{"formula": "diamond cubic Si", "sg": "Fd-3m", "case": "interstitial Os, charge +1, spin 1/2, about D2d symmetry, nucleus: Si with 4 Si at 2.35 to 2.36 Å, 4.53 Å from the atom with the most spin, mean of 4 alike", "xc": "PBEsol on HSE06 geometries", "remark": "sensitive to the k-mesh; the isotropic part lacks core polarization", "isotropic ²⁹Si hyperfine coupling a [MHz]": -19.3, "axial ²⁹Si hyperfine coupling b (A∥ = a + 2b) [MHz]": -1.61}